Simulation summary

compound; symmetry; system; functional; result
ordered Hf0.25Zr0.5Ti0.25O2; P-42m; zirconium-site lanthanum, 1 in 4; GGA-PBEsol; "unit-cell edge length c 5.088 angstrom; ⟨d⟩ from the doped site to its 8 NNs 2.447 angstrom; volumetric strain based on volume per atom 7.037 %"
Sc2YInAl2N6; P1; neutral yttrium antisite on the scandium site (site 2 of 2), 36-atom cell, from the pure elements; PET-OMat-S (machine-learned potential); E_form 0.41 eV